{"formula": "NiLaO₃", "sg": "Pnma, no. 62", "xc": "r2SCAN+U", "nearest-neighbour Ni–O distance [Å]": 1.95, "nearest-neighbour La–O distance [Å]": 2.42}
{"formula": "Al₇Ni₅Y", "sg": "Imm2, no. 44", "xc": "r²SCAN", "nearest-neighbour Ni–Al distance [Å]": 2.42, "closest Al–Al contact distance [Å]": 2.64, "nearest-neighbour Y–Al distance [Å]": 2.84}
{"formula": "VO₁₂S₃", "sg": "P-1, no. 2", "xc": "r2SCAN+rVV10", "nearest-neighbour S–O distance [Å]": 1.42, "nearest-neighbour V–O distance [Å]": 1.54}
{"formula": "ThSe2I2", "sg": "P-1", "xc": "r2SCAN+rVV10", "closest Se–Se contact distance [Å]": 2.36, "nearest-neighbour Th–Se distance [Å]": 2.96, "nearest-neighbour Th–I distance [Å]": 3.16}
{"formula": "NiFeZrSc", "sg": "F-43m, no. 216", "xc": "r²SCAN", "nearest-neighbour Sc–Fe distance [Å]": 2.75, "nearest-neighbour Sc–Ni distance [Å]": 2.75, "nearest-neighbour Zr–Fe distance [Å]": 2.75}
{"formula": "SnGaCu", "sg": "R-3m, no. 166", "xc": "r²SCAN", "nearest-neighbour Cu–Ga distance [Å]": 2.47, "nearest-neighbour Cu–Sn distance [Å]": 2.64}
{"formula": "Tl2PuSnS4", "sg": "P2/m", "xc": "r2SCAN+rVV10", "nearest-neighbour Pu–S distance [Å]": 2.70, "nearest-neighbour Sn–S distance [Å]": 2.82, "nearest-neighbour Tl–S distance [Å]": 3.17}
{"formula": "Au₂U", "sg": "P6/mmm, no. 191", "xc": "r²SCAN", "closest Au–Au contact distance [Å]": 2.77, "closest U–U contact distance [Å]": 3.15}
{"formula": "CuNi₂Sc₂", "sg": "Immm, no. 71", "xc": "r²SCAN", "closest Ni–Ni contact distance [Å]": 2.34, "nearest-neighbour Ni–Cu distance [Å]": 2.43, "nearest-neighbour Sc–Ni distance [Å]": 2.60}
{"formula": "CsSnSbI6", "sg": "P312", "xc": "r2SCAN+rVV10", "nearest-neighbour Sb–I distance [Å]": 3.04, "nearest-neighbour Sn–I distance [Å]": 3.17, "nearest-neighbour Cs–I distance [Å]": 3.74}
{"formula": "Ce₂KTe₆", "sg": "Amm2, no. 38", "xc": "r2SCAN+rVV10", "closest Te–Te contact distance [Å]": 2.92, "nearest-neighbour Ce–Te distance [Å]": 3.11, "nearest-neighbour K–Te distance [Å]": 3.55}
{"formula": "Y2NiAu3Al4", "sg": "P-4m2", "xc": "r²SCAN", "nearest-neighbour Au–Al distance [Å]": 2.47, "nearest-neighbour Ni–Al distance [Å]": 2.47, "nearest-neighbour Y–Au distance [Å]": 3.23}
{"formula": "SrIrAl11", "sg": "C2/m", "xc": "r²SCAN", "closest Al–Al contact distance [Å]": 2.60, "nearest-neighbour Ir–Al distance [Å]": 2.60, "nearest-neighbour Sr–Al distance [Å]": 3.31}
{"formula": "Al₄CuSc₅", "sg": "P4/mmm, no. 123", "xc": "r²SCAN", "nearest-neighbour Sc–Cu distance [Å]": 2.78, "nearest-neighbour Sc–Al distance [Å]": 2.95}
{"formula": "RbNi4As3", "sg": "P4/mmm", "xc": "r²SCAN", "nearest-neighbour Ni–As distance [Å]": 2.33, "nearest-neighbour Rb–As distance [Å]": 3.52}
{"formula": "UDy₃K₃S₈", "sg": "R-3m, no. 166", "xc": "r2SCAN+rVV10", "nearest-neighbour U–S distance [Å]": 2.72, "nearest-neighbour Dy–S distance [Å]": 2.74, "nearest-neighbour K–S distance [Å]": 3.18}